DFT results

- tetragonal lead(II) titanate: r2SCAN (remark: doubtful: it includes the strain energy of another functional's geometry) enthalpy of formation -2.58 eV/atom; vs observed: formation enthalpy = -1145.2 kJ/mol, or -2.3738 eV/atom (tetragonal, 298 K)
- titanium orthosilicate (F-43m), at p = 6 GPa: PBEsol (remark: doubtful) orientationally averaged effective hole mass (harmonic average) 1.614 m_e
- rutile-type nickelous fluoride, under biaxial strain of +0.8% in the (001) plane: PBE orientationally averaged effective hole mass (harmonic average) 5.802 m_e, maximum spin magnetic moment on a single atom 1.641 μ_B; vs observed: unstrained NiF2 (tetragonal, P42/mnm): ordered moment = 2 μB (for Ni, 23 K)
- antimony oxysulfide, 2D form, in-plane uniaxial ε = +1.2%, ⊥ shortest lattice translation: LAK electron affinity (EA) 3.17 eV